Calculated properties

## tetragonal TaW4Mo4 (space group I4/mmm)
DFT-PBEsol results
density of states within about 0.2 eV of the Fermi level: 0.479 states/eV per atom
shear modulus (Hill average): 140.6 GPa
Young's modulus (Hill average): 363.7 GPa
elastic constant C11: 513.7 GPa
elastic constant C12: 184.2 GPa
elastic constant C13: 181.9 GPa

## La3RhPt2In3 (space group P31m), neutral In interstitial, 27-atom cell
r2SCAN+rVV10 results
remark: doubtful: a label or description may not fit the structure that was computed
density of states within about 0.4 eV of the Fermi level: 0.565 states/eV per atom

## cubic MnIr3 (space group Pm-3m)
WC results
density of states within about 0.2 eV of the Fermi level: 0.949 states/eV per atom
mean Fermi velocity: 4.216 10⁵ m/s
spin polarisation near the Fermi level: 49.20 %
largest spin moment on one atom: 2.451 μB

## Pb3SnS2Se2 (space group C2/m)
DFT-PBEsol results
volume: 26.5 Å³/atom